rhombohedral Rb3CoAg2H9 (R-3m) by r2SCAN → interband ε2 (3 eV) 4.4, interband ε2 (5 eV) 2.4
trigonal BaSn(SO4)2 (P-3) by r2SCAN → energy above hull 91 meV/atom, cohesive energy 4.72 eV/atom, density 3.92 g/cm³, formation energy with spin-orbit coupling -1.887 eV/atom
tetragonal Ti5Rh4Zn (P4/mmm) by r2SCAN → energy of formation -0.67 eV per atom
hexagonal Li8SiO6 (P63cm) by r2SCAN → distance to the next valence band 0.00 eV